| Formula | System | Functional | Remark | Result |
|---|---|---|---|---|
| non-crystalline In–Ga–Zn oxide with [In]:[Ga]:[Zn] = 5:1:6 | Ga atom (neighbours O at 1.84, 1.85, 1.86 and 1.87 Å; nearest metal Zn at 2.96 Å; 4.48 Å from the defect) at an O vacancy holding two H (charge +1; as one H on metal and a hydroxyl; the missing O was bonded to 2 In and 1 Ga; nearest metals Ga at 1.9 Å, In at 2.4 Å, In at 2.5 Å, Zn at 3.2 Å and Zn at 3.7 Å) | HSE06 on r2SCAN geometries | a learned potential made the glass; this form is never the stable one in HSE06 | s contribution to the local spin moment in the PAW sphere 0.004 electrons; atomic p spin population (PAW sphere) 0.004 electrons; atomic d spin population ρ_d within the PAW radius 0.001 electrons |
| low-density amorphous InGaZnO4 (5.24 g/cm³) | O atom (neighbours Zn at 1.92 Å (which has 4 O), In at 2.07 Å (5 O), In at 2.13 Å (4 O); 2.62 Å from the defect) at an O vacancy holding two H (charge +1; as one H on metal and a hydroxyl; the missing O was bonded to 1 In, 1 Ga and 1 Zn; nearest metals Ga at 1.7 Å, Zn at 2.0 Å, Zn at 2.9 Å, In at 3.0 Å and In at 3.6 Å) | LAK on r2SCAN geometries | a learned potential made the glass | s contribution to the local spin moment in the PAW sphere 0.011 electrons; atomic p spin population (PAW sphere) 0.066 electrons |
| non-crystalline In–Ga–Zn oxide with [In]:[Ga]:[Zn] = 2:1:2 | Ga atom (neighbours O at 1.83, 1.90 and 1.91 Å; nearest metal Zn at 2.86 Å; 1.88 Å from the defect) with the most spin in its sphere at an O vacancy (charge +1; the missing O was bonded to 1 In and 2 Ga; nearest metals Ga at 1.7 Å, Ga at 1.9 Å, In at 2.6 Å, Ga at 3.1 Å and Zn at 3.4 Å) | HSE06 on r2SCAN geometries | a learned potential made the glass; this form is never the stable one in HSE06 | s contribution to the local spin moment in the PAW sphere 0.060 electrons; atomic p spin population (PAW sphere) 0.085 electrons; atomic d spin population ρ_d within the PAW radius 0.015 electrons |
| amorphous Ga-Zn-O with Ga:Zn = 1:5 | Zn atom (neighbours O at 1.89, 1.93, 1.94 and 2.02 Å; nearest metal Ga at 2.95 Å; 3.18 Å from the defect) at an O vacancy (charge +1; the missing O was bonded to 2 Ga and 1 Zn; nearest metals Ga at 1.4 Å, Ga at 1.7 Å, Zn at 2.6 Å, Zn at 3.1 Å and Zn at 3.2 Å) | r²SCAN | a learned potential made the glass; the structure isn't a minimum in HSE06; this form is never the stable one in HSE06 | s contribution to the local spin moment in the PAW sphere -0.001 electrons; atomic p spin population (PAW sphere) -0.001 electrons; atomic d spin population ρ_d within the PAW radius 0.001 electrons |